Computed values

Compound & Space group & System & Method & Remark & Result & measured \\
\hline
LiNbO3-type zinc metagermanate & - & uniaxially strained by +1% along [11$\bar{2}$0] & rigid-ion Morse (force field) & - & volume 9 Å³/atom & - \\
NbNi & P4/nmm, tetragonal & - & MS-B86bl & - & density of states within about 0.2 eV of the Fermi level 0.717 states/eV per atom; mean Fermi velocity 3.529 10⁵ m/s & - \\
Rb2SCl4IBr & I4 & on the lattice of K2SCl4IBr & HSE & - & calculated band gap 2.0 eV & - \\
LaPtGa$_3$ & I4mm, tetragonal & - & GGA-PBEsol & - & resistivity at 300 K 28 μΩ cm & - \\
Sr8BaLaZn2 & I4/mmm & - & HSE & - & density of states within about 0.4 eV of the Fermi level 1.133 states/eV per atom; highest zone-centre vibration of the computed cell 110.5 cm⁻¹; energy of mixing from Sr4LaZn and Sr4BaZn in the P4/mmm structure 20.88 meV/atom & - \\
Sc$_3$CuZn$_3$Si$_2$ & P$\bar{6}$2m, hexagonal & - & r²SCAN & - & resistivity at 300 K 25 μΩ cm & - \\
SrAl$_2$ & P4/nmm, tetragonal & - & r2SCAN+D3(BJ) & - & volume 26 Å³/atom & - \\
ScTiAl$_6$ & P4/mmm, tetragonal & - & SCAN & - & density of states within about 0.2 eV of the Fermi level 0.345 states/eV per atom & - \\
Cd$_5$SeTe$_4$ & R3m, rhombohedral & - & r²SCAN & - & lowest optical phonon at the zone centre (negative if imaginary) 21.27 cm⁻¹ & - \\
Nb$_3$Rh & Pm$\bar{3}$n, cubic & (111) plane strained biaxially by -2% & GGA-PBEsol & without LO-TO splitting & highest zone-center phonon 284 cm-1 & - \\
K$_2$YO$_6$Br & Fm$\bar{3}$m, cubic & - & GGA-PBEsol & - & lowest optical phonon at the zone centre (negative if imaginary) 125.4 cm⁻¹; birefringence (extraordinary less ordinary index) 0.000 & - \\
wurtzite cadmium selenide & P6$_3$mc, hexagonal & uniaxially strained by +1.5% along [11$\bar{2}$0] & r²SCAN & - & energy relative to the unstrained cell 0.838 meV/atom; uniaxial stress, positive in tension 0.618 GPa & - \\
Mg2TiO4 & Imma & - & HSE & - & formation energy -3.0 eV/atom & Mg2TiO4 (Fd-3m): formation enthalpy -2164 kJ/mol (298 K) \\
K2GaH5 & P4/mmm & - & GGA-PBEsol & - & formation energy -0.1 eV/atom & - \\
Hg$_3$In$_3$As$_2$PSe$_3$ & Cm, monoclinic & - & r²SCAN & - & shortest distance from P to its first shell of neighbours 2.484 Å; longest distance from P to its first shell of neighbours 2.563 Å & - \\
Ca$_2$IrO$_3$ & Immm, orthorhombic & - & r²SCAN & - & formation energy -2.2 eV/atom & - \\
orthorhombic-II hafnium oxide & - & (001) plane strained biaxially by -2.4% & MS-B86bl & - & calculated band gap 3.6 eV & unstrained HfO2 (phase not stated): band gap 5.55 eV \\
Mg$_4$ZnAl & I422, tetragonal & - & HSE & - & volume 21 Å³/atom & - \\
Ta5W & P-3m1 & at 4 GPa & EAM (force field) & without LO-TO splitting & highest zone-center phonon 169 cm-1 & - \\
Ag$_2$PbGeCl$_6$ & R3, rhombohedral & - & r²SCAN & doubtful: two programs disagree under PBEsol & hole mass (harmonic mean over directions) 2.100 m_e & - \\
Cr3N & P-6m2 & - & GGA-PBEsol & - & lowest optical phonon at the zone centre (negative if imaginary) -73.55 cm⁻¹ & - \\
barium thioaluminate & I422, tetragonal & - & MACE-MPA-0+D3(BJ) (machine-learned potential) & - & formation energy -1.6 eV/atom & - \\
Pb5Mg2S5Se2 & R3m & - & r²SCAN & - & hole mass (harmonic mean over directions) 0.188 m_e & - \\
GeSn2 & P3m1 & +4.5% uniaxial strain along [0001], other dimensions held & r²SCAN & - & lowest optical phonon at the zone centre (negative if imaginary) 27.02 cm⁻¹ & - \\